First-principles data

Calculations on Cu4SiGeS4Te2 (Cm) with PBE0-1/3 (remark: doubtful: it includes the strain energy of another functional's geometry) yield an E_mix (ref. Cu2GeS2Te and Cu2SiS2Te, both Imm2) of 0.245 meV/atom.